* Ni5 Si1 Zn2 [No. 139]: r2SCAN D$_{calc}$ 8.52 g cm⁻³, energy relative to competing phases 39 meV per atom, energy of cohesion 4.17 eV per atom, Fermi-level density of states 0.51 per eV per atom
* Co7 Pd1 [No. 225]: r2SCAN D$_{calc}$ 9.40 g cm⁻³, energy relative to competing phases 62 meV per atom, energy of cohesion 4.59 eV per atom, Fermi-level density of states 0.78 per eV per atom
* ilmenite-type CuVO3 [R-3]: r2SCAN D$_{calc}$ 5.47 g cm⁻³, energy relative to competing phases -4 meV per atom, energy of cohesion 5.33 eV per atom
* Ag4 Sn4 Sr3 [No. 71]: r2SCAN D$_{calc}$ 6.70 g cm⁻³, energy relative to competing phases 32 meV per atom, energy of cohesion 3.17 eV per atom, Fermi-level density of states 0.54 per eV per atom
* PdTiF6 [R-3]: r2SCAN D$_{calc}$ 4.12 g cm⁻³, energy relative to competing phases -34 meV per atom, energy of cohesion 4.58 eV per atom
* Ba3 Bi2 O6 [No. 139]: r2SCAN+rVV10 D$_{calc}$ 7.34 g cm⁻³, energy relative to competing phases 33 meV per atom, energy of cohesion 4.87 eV per atom
* O1 Sn2 Ti6 [No. 139], spin-paired calculation: r2SCAN D$_{calc}$ 6.26 g cm⁻³, energy of cohesion 5.05 eV per atom, Fermi-level density of states 0.668 per eV per atom
* Ba4Bi3 [I-43d]: r2SCAN+rVV10 D$_{calc}$ 6.56 g cm⁻³, energy relative to competing phases 22 meV per atom, energy of cohesion 3.52 eV per atom, Fermi-level density of states 1.05 per eV per atom
* infinite-layer SrFeO$_{2}$: r2SCAN+U D$_{calc}$ 5.25 g cm⁻³, energy relative to competing phases 26 meV per atom
* Ag1 K1 Sn3 [No. 107]: r2SCAN D$_{calc}$ 5.81 g cm⁻³, energy relative to competing phases 11 meV per atom, energy of cohesion 2.84 eV per atom, Fermi-level density of states 0.35 per eV per atom
* Fe13 Ga3 [No. 221]: r2SCAN D$_{calc}$ 8.06 g cm⁻³, energy relative to competing phases 23 meV per atom, energy of cohesion 4.40 eV per atom, Fermi-level density of states 0.63 per eV per atom
* La5 O12 Os2 [No. 12]: r2SCAN D$_{calc}$ 7.30 g cm⁻³, energy relative to competing phases 44 meV per atom, energy of cohesion 6.56 eV per atom